First-principles data

At the PBE0-D3(BJ) level, gaseous Nb(SiMe3)F4 shows a Nb-Si distance (centre to ligand) of 2.654 Å, a shortest Nb-F distance (centre to ligand) of 1.845 Å, a longest Nb-F distance (centre to ligand) of 1.870 Å, an intrinsic atomic orbital charge on the central Nb of 1.79 e and a Bader charge on the central Nb of 2.44 e.